First-principles data

| crystal | symmetry | system | theory | remark | result | experiment |
|---|---|---|---|---|---|---|
| Fr$_2$RaSrBi$_2$ intermetallic | Pmc2$_1$ | - | r2SCAN+rVV10 | - | density 6.58 g cm⁻³ | - |
| LaNb3Te3O18 | P-3m1 | - | DFT (PBEsol) | - | G 87.6 GPa; elastic modulus (E) 205 GPa | - |
| cobalt nickel gallium arsenide (CoNiGaAs) | Pmn2$_1$ | treated as non-magnetic | DFT (r2SCAN) | - | ΔE$_f$ -0.2 eV per atom | - |
| hafnium tantalum carbide (Hf$_2$TaC) | P6$_3$/mmc | - | DFT (r2SCAN) | - | volume per atom 17 Å³/atom | - |
| lanthanum yttrium copper oxide (La$_2$YCuO$_5$) | P2$_1$/m | - | DFT (r2SCAN) | - | volume per atom 17 Å³/atom | - |
| In$_{12}$P$_{10}$S$_3$ | R3 | - | r2SCAN+rVV10 | - | magnetization M 0.0 μ_B/atom | - |
| YSc2Ge | P21/m | - | DFT (r2SCAN) | the magnetic order is undecided | site magnetic moment (max.) 0.37 μB; volume magnetization μ$_{0M}$ 0.17 T; magnitude of the spin polarisation P at the Fermi energy 24 %; ferromagnetic stabilization energy relative to the lowest competing magnetic order 1 meV per magnetic atom | - |
| FeCoAl$_3$ intermetallic | P4mm | - | DFT (r2SCAN) | the magnetic order is undecided | site magnetic moment (max.) 1.94 μB; volume magnetization μ$_{0M}$ 0.02 T; magnitude of the spin polarisation P at the Fermi energy 61 %; ferromagnetic stabilization energy relative to the lowest competing magnetic order -30.2 meV per magnetic atom | - |
| CuBSeS | I212121 | - | DFT (r2SCAN) | - | bulk modulus K 109 GPa | - |
| VSBr | P2$_1$/m | - | r2SCAN+rVV10 fit to orders, Monte Carlo | - | ordering temperature from exchange parameters fitted to different magnetic orderings 300 K | - |
| hafnium niobium carbide (HfNb$_2$C$_3$) | C2/m | treated as non-magnetic | DFT (r2SCAN) | - | volume per atom 12 Å³/atom | - |
| beryllium nickel oxide (Be$_4$NiO$_5$) | Pmn2$_1$ | - | DFT (r2SCAN) | - | bulk modulus K 219 GPa | - |
| barium chromium hafnium oxide (BaCrHfO$_6$) | P$\bar{1}$ | - | DFT (r2SCAN) | - | ΔE$_f$ -2.9 eV per atom | - |
| magnesium niobium nitride (MgNb$_2$N$_4$) | Fd$\bar{3}$m | - | DFT (r2SCAN) | - | G 110 GPa; elastic modulus (E) 280 GPa | - |
| iron vanadium oxide (Fe$_2$VO$_5$) | Cmc2$_1$ | - | r2SCAN+U | - | calculated energy band gap 1.3 eV | - |
| barium vanadium oxide (BaVO$_3$) | I4/mmm | - | r2SCANh | - | calculated min. direct gap 1.38 eV; density 6.40 g cm⁻³; energy relative to competing phases 86 meV/atom | - |
| MgMn$_2$Pd$_3$ intermetallic | P4/mmm | - | DFT (r2SCAN) | - | ΔE$_f$ -0.6 eV per atom | - |
| aluminum telluride (Al$_2$Te$_3$) | P3m1 | - | a learned potential, on a structure that the potential relaxed and DFT didn't | - | MLIP-relaxed volume (no DFT relaxation) 28.86 Å³/atom; MLIP formation energy (MLIP-relaxed structure, no DFT relaxation) -0.534 eV per atom; MLIP energy above competing phases (MLIP-relaxed structure, no DFT relaxation) 34 meV/atom | Al2Te3 (phase not stated): formation enthalpy -78 kcal/mol (298 K, combustion microbomb calorimetry) |
| barium hafnium niobium oxide (Ba$_2$HfNb$_4$O$_9$) | P4/mmm | (100) face | DFT (r2SCAN) | - | specific surface energy 1.4 J/m² | - |
| zirconium osmium silicide (ZrOsSi) | P$\bar{6}$2m | (10$\bar{1}$1) face | DFT (r2SCAN) | - | specific surface energy 2.5 J/m² | - |
| CsCuTe4 | P212121 | - | r2SCAN+rVV10, at 300 K with vibrations | - | r2SCAN volume at 300 K including vibrational effects 35.62 Å³/atom | - |
| V$_2$OCl$_4$ | P4$_2$/m | - | r2SCAN+U+rVV10 | - | calculated min. direct gap 1.05 eV | - |
| YFeO3 | R3m | - | hybrid DFT (HSE06) | - | calculated energy band gap 3.1 eV | YFeO3 (Pnma): band gap 2.58 eV |
| manganese aluminum tin germanide (Mn$_4$AlSnGe) | I4/mmm | - | DFT (r2SCAN) | the magnetic order is undecided | magnetization M 0.0 μ_B/atom | - |
| barium strontium silicide (Ba$_2$Sr$_3$Si$_7$) | P$\bar{6}$2m | (21$\bar{3}$1) face | DFT (r2SCAN) | - | specific surface energy 0.7 J/m² | - |
| YMnAsTe | Pmmn | - | r2SCAN+rVV10 | - | G 35 GPa; elastic modulus (E) 89 GPa | - |
| AgZnAlO3 | Cm | - | DFT (r2SCAN) | - | ΔE$_f$ -1.9 eV per atom | - |
| Cu$_3$PdSbSe$_5$ | P2$_1$2$_1$2$_1$ | - | r2SCAN+rVV10 | - | volume per atom 21 Å³/atom | - |
| VMo intermetallic | Imma | (010) face | DFT (r2SCAN) | - | work function φ 4.6 eV | - |
| calcium cobalt oxide (Ca$_3$Co$_2$O$_5$) | P$\bar{3}$m1 | - | r2SCAN+U | the magnetic order is undecided | magnetization M 0.0 μ_B/atom | - |
| cobalt nickel boride (Co$_{20}$Ni$_3$B$_6$) | Fm$\bar{3}$m | - | DFT (r2SCAN) | - | density 8.45 g cm⁻³; energy relative to competing phases 64 meV/atom; E$_{coh}$ per atom 5.09 eV per atom; DOS at the Fermi level 0.83 per eV per atom | - |
| Co$_2$Rh$_3$ intermetallic | P$\bar{3}$m1 | - | DFT (r2SCAN) | - | ΔE$_f$ 0.0 eV per atom | - |